DFT results

- Sc2LiAgSe4 (Ima2, #46): PET-OMat-S (machine-learned potential) bulk modulus 55 GPa
- Zn3Se2Te (F222, #22): DFT (r2SCAN) bulk modulus 60 GPa
- Ag2CuTaTe4 (P-42m, #111): DFT (PBEsol) bulk modulus 26 GPa
- InSnGaF6 (P3, #143): rVV10 bulk modulus 22 GPa
- SnGe3Se4S4 (P1): SevenNet-l3i5+D3(BJ) (machine-learned potential) bulk modulus 18 GPa
- Rb3NbSe2Te2 (Fmm2, #42): hybrid DFT (HSE06) bulk modulus 12 GPa
- Y3RuAl3Sn2 (P-62m): DFT (PBEsol) bulk modulus 86 GPa
- Cs2In3 (I4/mmm, #139): DFT (PBEsol) bulk modulus 19 GPa